1. (0001)-oriented α-Al2O3 with a hydroxylated surface (15.3 bridging OH sites/nm²), band of the bend of CH bonded to two C and Ru (mixed with the C-C stretch of CH2 bonded to two C; the 7th highest in wavenumber of 7 such; 3 modes per cell) at the reacting site after the step Ru(chd)(CO)3 → Ru(chd)(CO)2* + CO (chd = 1,3-cyclohexadiene), 1.4 nm² cell: r2SCAN+rVV10 (remark: not checked against measurements; the product may have lower forms) IR intensity per cell from the dynamic dipole normal to the surface 5.8 km/mol
2. α-cristobalite SiO2(101) slab bearing 4.9 single silanols (≡Si-OH) per square nanometer of surface, band of the O-H stretch of weakly hydrogen-bonded OH bonded to Si (the higher in wavenumber of 2 such; 2 modes per cell) at the reacting site before the step O-HfCl3* + O → O-HfOCl2* + Cl (earlier: HfCl4 binds at O-H and loses Cl as HCl), 1.6 nm² cell: rev-vdW-DF2 (remark: not checked against measurements) IR intensity per cell from the dynamic dipole normal to the surface 75 km/mol